First-principles data

formula; case; theory; remark; electrostatic potential difference across the stack at an electron concentration of 3×10¹³ cm⁻² [mV]
stack of two identically oriented WSi2N4 monolayers in the AbBcBbA BcCaCcB arrangement; sites lettered from the bottom, anions in capitals, doped by two symmetric gates, carriers at 300 K, atoms held fixed, steps are vacuum above minus below, each extrapolated to the plane midway between the outermost atoms; rev-vdW-DF2 with spin-orbit coupling; the same calculation in r2SCAN+rVV10 missed its lab check; 18.2